DFT results

## NaCeSe2 in R-3m, No. 166
r2SCAN results
magnetic moment per atom: 0.25 μB per atom

## Fe2Co5Ni5 in C2/m, No. 12
PBEsol results
magnetic moment per atom: 1.36 μB per atom

## (100) CrB-type MnB surface, 7.3 Å slab
SOGGA results
magnetic moment per atom: 1.09 μB per atom

## FeNi6 in R-3, (10-11) surface, 8.2 Å film
HSE06 results
magnetic moment per atom: 1.23 μB per atom

## (10-10) CoNiGe surface in P-62m, No. 189, 17.1 Å slab
HSE06 results
magnetic moment per atom: 0.55 μB per atom

## (11-20) FePt2Ni2 surface in R3m, No. 160, 9.3 Å slab
r2SCAN results
magnetic moment per atom: 1.10 μB per atom

## TaCr2S6 in P-31m
r2SCAN results
magnetic moment per atom: 0.56 μB per atom

## Co2CuAl2 in I4/mmm
rMS-RPBEl results
magnetic moment per atom: 0.50 μB per atom

## CrMnSb2O8 in Cmmm, No. 65
r2SCAN results
remark: not the ground state
magnetic moment per atom: 0.58 μB per atom

## PrMnGe in P4/nmm, No. 129
PBEsol+SOC results
magnetic moment per atom: 1.37 μB per atom

## (010) double perovskite Ca2CrSbO6 surface, 8.3 Å slab
PBEsol results
magnetic moment per atom: 0.17 μB per atom

## (010) GdSi surface in Pnma, No. 62, 5.8 Å slab
PBEsol results
magnetic moment per atom: 3.68 μB per atom

## Ru3Co in P63/mmc, (0001) surface, 4.2 Å film
PBEsol results
magnetic moment per atom: 0.18 μB per atom

## (100) VAlO3 surface in P2_1/m, No. 11, 9.8 Å slab
PBEsol+U results
remark: not the ground state
magnetic moment per atom: 0.40 μB per atom

## (311) L12 Fe3Ga surface, 4.3 Å slab
HSE06 results
magnetic moment per atom: 2.16 μB per atom

## Co4Ni4Cu5Ru in Pm
r2SCAN results
magnetic moment per atom: 0.74 μB per atom

## (11-20) FeCo2Ni2 surface in R3m, No. 160, 6.1 Å slab
PBEsol results
magnetic moment per atom: 1.51 μB per atom

## RbMnBr3 in P6_3/mmc, No. 194
PBEsol results
remark: not the ground state
magnetic moment per atom: 1.00 μB per atom

## (110) Fe5Co3PdNi surface in P4mm, No. 99, 3.8 Å slab
PBEsol results
magnetic moment per atom: 2.08 μB per atom

## (100) CoPt2Ni surface in I4/mmm, No. 139, 3.8 Å slab
r2SCAN+rVV10 results
magnetic moment per atom: 1.04 μB per atom

## Zr2Mn3Ge4 in Fmmm, No. 69
r2SCAN results
magnetic moment per atom: 0.64 μB per atom

## (11-20) Ir2RhCo3 surface in P3m1, No. 156, 6.6 Å slab
vdW-DF-C09 results
magnetic moment per atom: 0.88 μB per atom

## FeCr2S4 in C2/m, (001) surface, 10.2 Å film
r2SCAN results
remark: doubtful
magnetic moment per atom: 0.93 μB per atom

## HfZr3Co4Ni4In4 in P-43m, No. 215
HSE12s results
magnetic moment per atom: 0.50 μB per atom